Computed values

[DFT-PBEsol] interstitial C transport along the Σ3 (112)[11̄0] symmetric tilt grain boundary of CsCl-prototype RhAl (remark: not checked against measurements): ΔE_seg (reference: same defect in bulk RhAl, negative = segregation favored) = -1.91 eV